DFT results

| compound | method | thermal desorption temperature [K] |
|---|---|---|
| Pt/Rh/Pt(111) at −1.3% strain, 150 °C | RPBE adsorption energies and vibrations in a desorption rate by detailed balance | 347 |
| Rh3Ag/Rh(111) slab strained by +2% and held at 200 °C | RPBE adsorption energies and vibrations in a desorption rate by detailed balance | 500 |
| Pt3Sn/Pt(111) slab strained by −2% and held at 110 °C | RPBE adsorption energies and vibrations in a desorption rate by detailed balance | 268 |
| Ag3Pd layer on the (111) face of silver held at 50 °C | RPBE adsorption energies and vibrations in a desorption rate by detailed balance | 271 |
| −2% strained Pt/Co/Ir(111) at 200 °C | RPBE adsorption energies and vibrations in a desorption rate by detailed balance | 157 |
| Pt/Pd/Rh(111) at −1.2% strain, 150 °C | RPBE adsorption energies and vibrations in a desorption rate by detailed balance | 379 |
| Pt3Ge/Ru(0001) slab strained by −1.5% and held at 250 °C | RPBE adsorption energies and vibrations in a desorption rate by detailed balance | 205 |